DFT results

crystal & space group & system & method & remark & result & measured \\
\hline
SrLa$_{4}$Te$_{5}$(100) & I4/mmm, tetragonal & 9.1 Å slab & BEEF-vdW & - & density of states within about 0.2 eV of the Fermi level 0.999 states/eV per atom & - \\
La$_{2}$TaNbO$_{8}$ & C2, monoclinic & N dopant on an O site (site 1 of 4), 1-in-16 replacement & PBEsol & - & lattice constant a 7.190 Å; lattice constant b 11.41 Å; lattice constant c 5.109 Å; mean distance from the doped site to its nearest neighbour 1.984 Å; change in volume per atom 0.448 % & - \\
Ag3Au3O4 & R-3m & - & r²SCAN & - & volume 16.6 Å³/atom & - \\
V$_{6}$GeSb & Pm$\bar{3}$, cubic & Zn dopant on a Ge site, 1-in-4 replacement & PBEsol & - & density of states within about 0.4 eV of the Fermi level 1.223 states/eV per atom & - \\
Cd$_{2}$AlBiO$_{6}$ & R3, rhombohedral & In dopant on a Cd site (site 2 of 2), 1-in-8 replacement & optB88-vdW & doubtful: it includes the strain energy of another functional's geometry & substitution energy -1.35 eV & - \\
Ni$_{2}$AgSn$_{4}$ & R$\bar{3}$m, rhombohedral & - & PBEsol & - & density of states within about 0.4 eV of the Fermi level 0.372 states/eV per atom & - \\
TiAu$_{4}$ & I4/m, tetragonal & - & EAM (force field) & - & volume 17.4 Å³/atom & - \\
BaSi$_{2}$ & P6/mmm, hexagonal & Cs dopant on a Ba site, x_Cs = 12.5% & rVV10 & - & density of states within about 0.4 eV of the Fermi level 0.544 states/eV per atom & - \\
low cristobalite (SiO$_{2}$) & - & (001) slab, 8.8 Å slab & r²SCAN & - & surface energy 2.22 J/m2 & SiO2 (amorphous): mean surface energy 0.259 J/m² (296 K, surface in air, HF solution calorimetry) \\
CoPd3 & R-3m & (11-20) surface, 8.1 Å film & GAM & - & surface energy 1.39 J/m2 & - \\
KMg2Cd2As3 & R-3m & neutral Ar interstitial, 32-atom cell, from the pure elements & AM05 & doubtful: it includes the strain energy of another functional's geometry & formation energy 2.20 eV & - \\
Sc$_{3}$RuRh$_{2}$Ga$_{3}$(10$\bar{1}$0) & P$\bar{6}$2m, hexagonal & 18.9 Å slab & BEEF-vdW & - & work function 4.03 eV & - \\